Computed values

[rev-vdW-DF2] *IrO(CH₂CHCHCH₂) → *Ir(CH₂CHCHCH₂) + *O over Ir(100): Ir-O distance in the transition state (breaking bond) = 2.68 Å, magnitude of the transition state's imaginary frequency (rigid slab) = 143 cm-1, net Bader charge on the adsorbate in the transition state = -0.85 e, zero-point correction to the forward barrier = -0.03 eV